Computed values

We ran r2SCAN, harmonic on BaAc₂PtO₅ (space group #127) (element: Ba) and found that its single-axis r.m.s. atomic displacement √⟨u²⟩ of Ba at T = 298 K (r2SCAN meta-GGA) is 0.132 Å.
When anti-Ruddlesden-Popper Ca₄Sb₂O (space group #139) is calculated with DFT-HSE06, the formation energy is -1.7 eV atom⁻¹.
When Ca2OF2 (space group P-3m1) is calculated with DFT-r2SCAN, the net spin moment is 0.0 μB per atom.
We ran r2SCAN+rVV10 on BiTeI (space group #216) and found that its minimum optical phonon frequency at q = 0 is 29 cm-1, its highest zone-centre phonon wavenumber with the longitudinal-optical (LO) correction is 149 cm-1 and its mean wavenumber of the polar vibrational modes is 65 cm-1.
We ran DFT-r2SCAN on AcGa₂ (space group #191) and found that its density is 7.79 g/cm^3, its energy above the convex hull of competing phases is -68 meV atom⁻¹, its cohesive energy is 3.83 eV atom⁻¹ and its DOS at the Fermi level is 0.44 per eV per atom.
When V₄MoO₁₃ (space group #25) is calculated with DFT-HSE06, the computed energy band gap is 2.4 eV.
When AlSeF (space group #187) is calculated with DFT-HSE06, the computed smallest direct gap is 1.92 eV.
We ran DFT-r2SCAN on Ca2MnZnSb2F2 (space group P-4m2) and found that its net spin moment is 0.0 μB per atom.
We ran r2SCAN, for the best-conducting or the mean polarisation on MgAl₂Ge₃ (space group #10) and found that its lowest plasmon energy for the most conductive or the average polarisation is 16.56 eV.
We ran DFT-r2SCAN on spinel MgIn₂O₄ and found that its frequency of the highest optical mode at q = 0 neglecting LO–TO splitting is 596 cm-1, its position of the strongest IR band is 366 cm-1, its fraction of the total IR intensity in the strongest line is 79 %, its maximum IR mode intensity is 3248 km/mol per formula unit and its volume-normalized sum of all IR mode intensities is 45.89 km/mol per Å³.
We ran DFT-PBEsol on BaTiO3 (space group P4mm) and found that its net spin moment is 0.0 μB per atom.
We ran DFT-r2SCAN on AcNbO₄ (space group #88) and found that its density is 6.94 g/cm^3 and its cohesive energy is 6.98 eV atom⁻¹.
We ran a learned potential, harmonic, on a structure that the potential relaxed and DFT didn't on Zr₂OsH₆ (space group #225) (element: H) and found that its wavenumber of the lowest-lying q = 0 optical phonon computed with an ML potential (negative for an unstable mode) is 119 cm-1, its MLIP highest zone-center phonon frequency without the non-analytical correction is 1775 cm-1, its lowest cell-doubling zone-boundary phonon frequency (MLIP, imaginary modes shown as negative) is -122 cm-1, its largest imaginary phonon frequency from a machine-learning potential (given as negative, 0 if none) is -122 cm-1 and its maximum phonon frequency (machine-learning potential) is 1775 cm-1.
We ran DFT-r2SCAN on Li2Hg2Zn (space group P4/m) and found that its flat-surface absorptance averaged over the solar spectrum is 18 %, its −Re(ε)/Im(ε) at a wavelength of 250 nm is 2.05, its reflectivity at 250 nm is 68 %, its daylight transmittance at a film thickness of 10 nm is 20 % and its ΔR between polarizations at 250 nm is 7 points.
We ran r2SCAN+rVV10 on Sr₄GeS₅ (space group #11) and found that its electron effective mass m* is 0.35 m₀.
When ordered Rb₀.₅Na₀.₅BeBO₃ (space group #164) is calculated with DFT-HSE06 (remark: without LO-TO splitting), the highest Γ-point phonon frequency is 1326 cm-1.
We ran DFT-r2SCAN on Sc₂ZnSn (space group #225) and found that its density is 5.58 g/cm^3, its energy above the convex hull of competing phases is 135 meV atom⁻¹, its cohesive energy is 3.68 eV atom⁻¹ and its DOS at the Fermi level is 0.32 per eV per atom.
We ran DFT-HSE06 on CaFeAgAs₂ (space group #14) and found that its computed smallest direct gap is 0.91 eV and its density is 5.46 g/cm^3.
When Li2PdH2 (space group I4/mmm) is calculated with DFT-r2SCAN, the average volume per atom is 10 Å^3/atom.
When AgAlCl₄ (space group #31) is calculated with r2SCAN+rVV10, the formation energy is -1.5 eV atom⁻¹.
We ran DFT-r2SCAN on LiPt₃B (space group #189) and found that its density is 14.54 g/cm^3, its energy above the convex hull of competing phases is -63 meV atom⁻¹, its cohesive energy is 5.52 eV atom⁻¹ and its DOS at the Fermi level is 0.32 per eV per atom.
When NdRe₆Si₂ (space group #139) is calculated with DFT-r2SCAN, the formation energy is -0.3 eV atom⁻¹.
We ran DFT-r2SCAN on Ni₂Ga₂Ge (space group #164) and found that its formation energy is -0.3 eV atom⁻¹.
When CsPb₂Br₅ (space group #65) is calculated with HSE06+D3, the average volume per atom is 38 Å^3/atom.
When CaMgP₂Se₆ (space group #146) is calculated with r2SCAN+rVV10, the minimum optical phonon frequency at q = 0 is 39 cm-1 and the highest zone-centre phonon wavenumber with the longitudinal-optical (LO) correction is 484 cm-1.
When LiRh₂P₂ (space group #139) is calculated with r2SCAN, for the best-conducting or the mean polarisation, the lowest plasmon energy for the most conductive or the average polarisation is 21.90 eV.
When Ba₈Pt₃ (space group #148) is calculated with DFT-r2SCAN, the flat-surface absorptance averaged over the solar spectrum is 52 %, the daylight transmittance at a film thickness of 200 nm is 0.0 %, the reflectivity at 633 nm is 45 %, the −Re(ε)/Im(ε) at a wavelength of 633 nm is 0.28 and the ΔR between polarizations at 633 nm is 12 points.
We ran DFT-HSE06 on LiGe₂As₃ (space group #9) and found that its average volume per atom is 23 Å^3/atom.
When MgPd2Sb (space group Fm-3m) is calculated with r2SCAN, for the best-conducting or the mean polarisation, the lowest plasmon energy for the most conductive or the average polarisation is 15.87 eV.
We ran DFT-r2SCAN on MgNi₂Be₃ (space group #191) and found that its density is 4.36 g/cm^3, its energy above the convex hull of competing phases is 88 meV atom⁻¹, its cohesive energy is 3.98 eV atom⁻¹ and its DOS at the Fermi level is 0.35 per eV per atom.
When BiAlTeO₆ (space group #163) is calculated with DFT-HSE06, the computed smallest direct gap is 4.12 eV, the computed band gap including spin-orbit coupling is 3.33 eV, the density is 6.84 g/cm^3 and the energy above the convex hull of competing phases is -29 meV atom⁻¹.
We ran DFT-r2SCAN on YbRu2As2 (space group I4/mmm) and found that its resistivity ρ at 300 K is 17 μΩ-cm.